Computed values

At the DD-PBE0 on HSE06 geometries level, Mo_Si in Si (charge -1, spin 1/2, about D2d symmetry, nucleus: Si with 4 Si at 2.35 to 2.36 Å, 3.87 Å from the atom with the most spin, mean of 8 alike) (remark: the isotropic part lacks core polarization) shows a Fermi-contact hyperfine coupling a for silicon-29 of -0.01 MHz and an anisotropic HF interaction constant b for ²⁹Si (defined by A∥ = a + 2b) of -0.82 MHz.